Computed values

At the G₀W₀@r²SCAN level, Ba2ZnWO6 (Fm-3m) shows a theoretical excess of the least direct gap over the band gap by G0W0, before the exciton of 0.06 eV.
At the r²SCAN+rVV10 level, CaMnSe2 (R-3m) shows a largest atomic moment of 4.47 μB, a magnetisation of 0.00 T and a lead of parallel spins over the best other order of -6 meV per magnetic atom.